DFT results

Bismuth on the aluminum site in cubic ordered AlSb$_{0.125}$As$_{0.875}$ (F-43m, cubic) (an ordered alloy, on the 16e site with 4 As neighbours at a mean 2.48 Å) was studied in r2SCAN, where its Q$_{Bader}$(Bi), q = +2 equals 0.62 e, its Q$_{Bader}$(Bi), q = +1 equals 0.67 e and its Q$_{Bader}$(Bi), q = 0 equals 0.71 e.